Simulation summary

Formula & Symmetry & Case & experimental value & Method & Remark & IP [eV] \\
\hline
Li2BaGeO4 & I-42m & (100) surface, 5.4 Å film & - & r2SCAN+D3(BJ)-ATM & - & 5.67 \\
ordered Mg$_{0.25}$Cd$_{0.5}$Zn$_{0.25}$O & C2/m & (010) slab, thickness t = 6.3 Å & - & r2SCAN & - & 5.04 \\
KLiS & - & (100) thin film, around 13 Å in thickness & - & PBEsol & - & 4.10 \\
Rb2MnHgCl6 & R-3 & (10-10) surface, 8.4 Å film & - & HSE06 & not the ground state & 6.51 \\
AgTlI$_2$ & I4/mcm & (101) slab, thickness t = 11.1 Å & - & PBEsol & - & 5.67 \\
Li$_4$ZnN$_2$ & R-3m & (11-20) slab, thickness t = 3.6 Å & - & PBEsol & - & 2.92 \\
YLF (LiYF$_4$) & - & (001) slab, thickness t = 10.7 Å & - & r2SCAN & - & 9.20 \\
SrCaZnAs$_2$ & Cmc2$_1$ & (110) slab, thickness t = 8.2 Å & - & r2SCAN & - & 3.31 \\
ZnO & I4/m & (110) slab, thickness t = 11.6 Å & ZnO (P63mc): ionisation energy 7.82 eV (photoemission threshold) & r2SCAN & - & 6.03 \\
Al$_2$Se$_3$ & - & (110) thin film, t ≈ 7 Å, outermost Se atoms replaced with Te & - & r2SCAN & - & 5.88 \\
Cs$_3$IrH$_6$ & Fm-3m & (110) slab, thickness t = 9.5 Å & - & r2SCAN & - & 3.30 \\
K2NaI3 & Immm & (100) surface, 4.8 Å film & - & r2SCAN & - & 6.10 \\
CuBiSF$_2$ & Cmcm & (110) slab, thickness t = 14.7 Å & - & PBEsol & - & 5.54 \\
NaSnF2Br & P21/m & (010) surface, 6.1 Å film & - & MVS & - & 5.77 \\
GaAl$_2$N$_3$ & I-4m2 & (100) slab, thickness t = 9.4 Å & - & HSE06 & - & 6.41 \\
LiCrBr$_4$ & P2/m & atomically thin sheet, 3 ML & - & HSE06 & - & 7.32 \\
ordered Mg$_{0.5}$Cd$_{0.5}$S$_{0.75}$Se$_{0.25}$ & Cm & (010) slab, thickness t = 8.2 Å & - & PBEsol & - & 6.17 \\
ordered CdS$_{0.4}$Se$_{0.6}$ & Imm2 & (100) slab, thickness t = 6.3 Å & - & PBEsol & - & 5.71 \\
TlHfSe$_2$Cl & P2$_1$/m & (010) slab, thickness t = 11.3 Å & - & r2SCAN+rVV10 & - & 5.72 \\
ordered Hg$_{0.2}$Zn$_{0.8}$S$_{0.6}$Se$_{0.4}$ & Imm2 & (100) slab, thickness t = 7.9 Å & - & r2SCAN & - & 5.92 \\
WMoS3Se & - & neutral S-on-W antisite in a sheet, 36-atom cell & - & HSE06 & doubtful & 5.76 \\
CdAlCl$_4$ & P-1 & atomically thin sheet, layer number N = 1 & - & sX-LDA & - & 6.99 \\
WSeTe & Pmmn & atomically thin sheet, 2 ML & - & HSE06 & - & 5.10 \\
Li2HCl & R-3m & (11-20) surface, 5.0 Å film & - & HSE06@PBE & - & 5.87 \\